Calculated properties

GeAsSe, sheet, +3% biaxial strain in its plane; PBEsol; lowest optical phonon at the zone centre (negative if imaginary): 23.61 cm⁻¹
InGa3N4 [P3m1]; PET-MAD-S 1.6 (machine-learned potential); lowest optical phonon at the zone centre (negative if imaginary): 78.62 cm⁻¹
Cu6YLu [R-3m, #166]; MACE-MPA-0 (machine-learned potential); lowest optical phonon at the zone centre (negative if imaginary): 57.70 cm⁻¹
In2AuSb2 [P-1, #2]; PET-OMAD-S (machine-learned potential); lowest optical phonon at the zone centre (negative if imaginary): 32.33 cm⁻¹
PbAg2 [Fm-3m, #225]; PBEsol; lowest optical phonon at the zone centre (negative if imaginary): 83.31 cm⁻¹
PbAl2SnO6 [Imm2]; MACE-MPA-0+D3(BJ) (machine-learned potential); lowest optical phonon at the zone centre (negative if imaginary): -86.35 cm⁻¹
2H-WSe2 [P63/mmc]; PET-OMat-S+D3(BJ) (machine-learned potential); lowest optical phonon at the zone centre (negative if imaginary): 22.09 cm⁻¹
SbAlP2 [Cm, #8]; MACE-MPA-0 (machine-learned potential); lowest optical phonon at the zone centre (negative if imaginary): 44.94 cm⁻¹
Fe2CuScS4 [P4/mmm, #123]; SevenNet-0 (machine-learned potential); lowest optical phonon at the zone centre (negative if imaginary): -125.5 cm⁻¹
NbTa5C3 [Cm, #8]; PET-MAD-S 1.6 (machine-learned potential); lowest optical phonon at the zone centre (negative if imaginary): 107.6 cm⁻¹
Nb3AsP2 [Fdd2, #43]; PET-OMat-S (machine-learned potential); lowest optical phonon at the zone centre (negative if imaginary): 127.1 cm⁻¹
GeSe, sheet, +2.4% uniaxial strain along a shortest lattice vector; LDA; lowest optical phonon at the zone centre (negative if imaginary): 31.90 cm⁻¹
EuPb3 [Pm-3m]; SevenNet-0 (machine-learned potential) (remark: not the ground state); lowest optical phonon at the zone centre (negative if imaginary): 33.59 cm⁻¹
VTi3O8 [C2/m, #12]; SevenNet-0 (machine-learned potential); lowest optical phonon at the zone centre (negative if imaginary): -74.83 cm⁻¹
GeSi5 [P2/m, #10], under 2 GPa pressure; SevenNet-0 (machine-learned potential); lowest optical phonon at the zone centre (negative if imaginary): 90.53 cm⁻¹
CdCu [Fd-3m, #227]; r2SCAN; lowest optical phonon at the zone centre (negative if imaginary): 110.5 cm⁻¹